DFT results

With r²SCAN, we obtain for Sb at the S position (5-fold site) in BaLaAgS₃ (No. 63) (site fraction 1/18) a cell length a of 4.283 Å, a b-axis lattice constant of 13.84 Å, a cell parameter along the c axis of 10.85 Å, a mean nearest-neighbor distance dNN of the dopant site of 2.731 Å and a ΔV/V (per-atom volumes) of 1.329 %.
Calculations on the (010) face of Pb₃SSeTe (No. 11) (t_film = 8.7 Å) with r2SCAN+rVV10 yield a calculated smallest direct gap of 1.502 eV.
Calculations on neutral Au on the As site in AuAsTe (No. 29) (pure-element reservoirs, 24-atom supercell) with r2SCAN+D3(BJ) yield a ΔEf of 1.27 eV.
With HSE06, we obtain for a neutral Cd vacancy in CdInGaO4 (Cm) (28-atom cell) a calculated max. energy gap near EF of 0.847 eV, a calculated occupied-unoccupied gap of 0.000 eV, a total magnetic moment per cell of 2 μ_B and a largest on-site spin moment of 0.545 μ_B.
With HSE06, we obtain for a neutral Ga-on-Os antisite in OsGa2 (Fddd) (36-atom cell, Ga-rich) (remark: doubtful: it includes the strain energy of another functional's geometry) a ΔEf of 2.97 eV.
With r²SCAN, we obtain for the (100) face of Pt₄Pd₄Zn (No. 139) (t_film = 8.2 Å) an E_surf of 2.04 J m⁻².
Calculations on VCr2Rh5 (I4/mmm) with PBEsol yield a total magnetic moment per atom of 0.22 Bohr magnetons per atom.
With PBEsol, we obtain for Mg₂ZnN₂ (No. 12) a ΔEf of -0.51 eV atom⁻¹.
With PBEsol, we obtain for a neutral Sr vacancy in BaSrSiO4 (P21/m) (28-atom cell) a total magnetic moment per cell of 2 μ_B and a largest on-site spin moment of 0.337 μ_B.
Calculations on the (101) face of Pt₄PdNi₅ (No. 123) (t_film = 10.6 Å) with PBEsol yield a total magnetic moment per atom of 0.52 Bohr magnetons per atom.
Calculations on CaPd₂Zn₂ (No. 139) with r²SCAN yield a cell length a of 4.142 Å and a cell parameter along the c axis of 21.56 Å.
Calculations on Bi at the Al position (next to 5 Al and 6 Cu) in eta2-AlCu (No. 12) (site fraction 1/15) with HSE06 yield an electronic DOS in a window of about ±0.4 eV centered on the Fermi energy of 0.210 states/eV per atom.